r2SCAN+U gives tetragonal Ca10NiCr9O40 [I-4m2, tetragonal] a bulk modulus K of 79 GPa.